| Crystal | Space group | Method | Formation energy [eV/atom] |
|---|---|---|---|
| Hf6CN5 | C2/m, #12 | r2SCAN | -1.82 |
| SrNi4As2 | R-3m, #166 | r2SCAN | -0.50 |
| VS4I | P-1 | r2SCAN | -0.53 |
| Mg3Zr2O7 | I4/mmm, #139 | r2SCAN | -2.72 |